monoclinic hafnium oxide, complex of C at the O position and Sc at the Hf position, charge +2, spin 1/2, on the O site with 3 Hf at a mean 2.08 Å, about C1 symmetry, nucleus: Hf with 6 O at 2.03 to 2.29 Å and 1 C at 2.44 Å, 2.44 Å from the atom with the most spin; DD-PBE0 on HSE06 geometries (remark: the isotropic part lacks core polarization); ¹⁷⁷Hf isotropic hyperfine parameter a_iso 63.6 MHz; dipolar ¹⁷⁷Hf hyperfine coupling constant T (A∥ = a_iso + 2T) 6.57 MHz